Calculated properties

Formula & Space group & Case & Theory & Result \\
\hline
Li₆WN₄ & P4₂/nmc & 300 K & r2SCAN & lattice thermal conductivity (a) 9.3 W/(m K); lattice thermal conductivity (b) 9.3 W/(m K); lattice thermal conductivity (c) 9.2 W/(m K) \\
1H-CaAlSi & - & - & r2SCAN & plasma energy 4.3 eV; root mean square Fermi speed 0.71 ×10⁶ m/s; states of both spins at Fermi level 0.32 per eV per atom; electron phonon coupling lambda 0.85; transport electron phonon coupling 0.78; phonon energy below which half of the transport coupling lies 8.2 meV \\